At the HSE06 on r²SCAN+rVV10 geometries level, wurtzite AlN containing 8.33 at.% scandium relative to total cations ((0001) epitaxial film, biaxial strain of -1%, alloy modelled by one Al44Sc4N48 SQS, spatially uniform P reversal passing through hexagonal BN-like layers) (remark: not checked against measurements) shows a switching barrier of 455.9 meV per formula unit. According to DFT-LDA, polar orthorhombic Hf0.5Zr0.5O2 (space group 29) with cation-site Yb at 6.25% and compensating O vacancies on 1.56% of the O sublattice (fully relaxed at zero stress, one Hf15Zr15Yb2O63 special quasirandom structure, uniform switching path that exchanges the polar and spacer layers) (remark: not checked against measurements) has a switching barrier of 44.0 meV per formula unit, an energy of the reversed state relative to the start, with the dopants left in place of 16.3 meV per formula unit and a spontaneous polarization (half the charge switched along c) of 51.6 μC/cm². At the HSE06 on r²SCAN+rVV10 geometries level, wurtzite GaN containing 41.7 at.% indium relative to total cations (fully relaxed, one Ga28In20N48 SQS, uniform switching through the layered hexagonal (P6_3/mmc) structure) (remark: not checked against measurements) shows a switching barrier of 409.9 meV per formula unit. According to DFT (PBEsol), polar orthorhombic Hf0.5Zr0.5O2 (space group 29) with cation-site Y at 6.25% and compensating O vacancies on 1.56% of the O sublattice (film orientation (111), biaxial strain 0%, one Hf15Zr15Y2O63 SQS, switching path: uniform, via Pbcm, oxygen through the cation planes) (remark: not checked against measurements) has a switching barrier of 150.0 meV per formula unit, an energy of the reversed state relative to the start, with the dopants left in place of 3.3 meV per formula unit and a spontaneous polarization (half the charge switched along c) of 66.4 μC/cm². According to DFT-LDA, polar orthorhombic ZrO2 (space group 29) with cation-site Zn at 3.12% and compensating O vacancies on 1.56% of the O sublattice (fully relaxed at zero stress, one Zr31ZnO63 special quasirandom structure, uniform switching path that exchanges the polar and spacer layers) (remark: not checked against measurements) has a switching barrier of 36.2 meV per formula unit, an energy of the reversed state relative to the start, with the dopants left in place of 20.7 meV per formula unit and a spontaneous polarization (half the charge switched along c) of 51.8 μC/cm². According to RPA@r²SCAN on r²SCAN+rVV10 geometries, polar orthorhombic (Pca21) HfO2 (-1% biaxially strained (001) film, homogeneous polarization reversal along the T-phase path) (remark: not checked against measurements) has a switching barrier of 86.8 meV per formula unit. At the r2SCAN meta-GGA level, Ta,N-codoped polar orthorhombic HfO2 (Pca2₁) with Ta on 12.5% of cation sites and N on 6.25% of anion sites (fully relaxed at zero stress, one Hf28Ta4O60N4 special quasirandom structure, uniform switching path that exchanges the polar and spacer layers) (remark: not checked against measurements) shows a switching barrier of 67.4 meV per formula unit, an energy of the reversed state relative to the start, with the dopants left in place of 37.9 meV per formula unit and a spontaneous polarization (half the charge switched along c) of 54.1 μC/cm². At the HSE06 on r²SCAN+rVV10 geometries level, polar orthorhombic ZrO2 (space group 29) with cation-site Mg at 6.25% and compensating O vacancies on 3.12% of the O sublattice (unstressed, one Zr30Mg2O62 SQS, +P to −P along the lowest unconstrained path located, 32 f.u. switched) (remark: not checked against measurements) shows a switching barrier of 11.0 meV per formula unit.